Calculated properties

| Crystal | Case | Theory | Remark | Result |
|---|---|---|---|---|
| H/ZrSi2(021) adatom layer (Si-terminated substrate, axes c < a < b) | surface cell area 0.92 nm² | rev-vdW-DF2 | not checked against measurements | average formation energy per adsorbate at a coverage of 1.1 nm⁻², relative to gas-phase H2 -0.56 eV; average formation energy per adsorbate at a coverage of 4.4 nm⁻², relative to gas-phase H2 -0.41 eV; average formation energy per adsorbate at a coverage of 6.6 nm⁻², relative to gas-phase H2 -0.30 eV; average formation energy per adsorbate at a coverage of 8.7 nm⁻², relative to gas-phase H2 -0.24 eV; average formation energy per adsorbate at a coverage of 13.1 nm⁻², relative to gas-phase H2 -0.19 eV; average formation energy per adsorbate at a coverage of 17.5 nm⁻², relative to gas-phase H2 -0.13 eV |
| otherwise H-covered Si(001)-2×1, with one C atom just under the site | reaction Cl* + H* → HCl(g) (recombinative desorption) at the two atoms of one dimer (Si-Cl and Si-H), 2.36 nm² cell | rev-vdW-DF2//r²SCAN+rVV10 | not checked against measurements | reaction energy to the separated products 2.90 eV; energy of reaction to the adsorbed products (desorption not included) 2.62 eV; desorption energy of the gaseous product 0.28 eV |
| a-SiO2 with a surface OH coverage of 4.1 per nm² | reaction O-H* + RuCp2 → O-Ru(C5H5)* + CpH (RuCp2 = bis(cyclopentadienyl)ruthenium) at a full inhibitor layer of acetic acid (bound by AcOH + OH* → C2H3O2* + H2O; 3.4 per nm²), A = 1.45 nm², P = 10 Pa | transition-state theory on rev-vdW-DF2//r²SCAN+rVV10 | not checked against measurements; an unconfirmed saddle; one patch of a glass that a learned potential made; the separated products may be too high; the slab has a lower form; with estimated vibrations | log₁₀ of the net reaction rate per surface site (s⁻¹) at 150 °C, side reactions ignored -32.8; log₁₀ of the net reaction rate per surface site (s⁻¹) at 250 °C, side reactions ignored -26.7; log₁₀ of the net reaction rate per surface site (s⁻¹) at 350 °C, side reactions ignored -22.5 |
| amorphous HfO2 surface at a coverage of 6.7 OH per nm² | C atom (bonded to 2 H and 2 C; one of 4 alike) of intact adsorbed HexSH, θ = 0.84 nm⁻² | HSE06 ΔSCF on r²SCAN+rVV10 geometries | its lab check passed, but had no case like this; one small patch, and a learned potential made the glass | C 1s binding energy (referenced to the vacuum level of the adsorbate-free surface, calibrated to one measured line) 289.26 eV |